Calculated properties

Ca2Ir4GaSi3 (calcium iridium gallium silicide) in P-4m2, #115 / GGA-PBEsol / density of states within about 0.2 eV of the Fermi level: 0.389 states/eV per atom / shear modulus (Hill average): 55.84 GPa / Young's modulus (Hill average): 150.3 GPa / elastic constant C11: 229.5 GPa / elastic constant C12: 123.3 GPa / elastic constant C13: 131.1 GPa